Calculated properties

| Compound | Symmetry | Functional | Calculated band gap [eV] |
|---|---|---|---|
| Cl5CsPdRb2 | P4/mbm, No. 127 | HSE06 | 3.36 |
| GaNa3O6Rh2 | C2/m, No. 12 | HSE06 | 3.77 |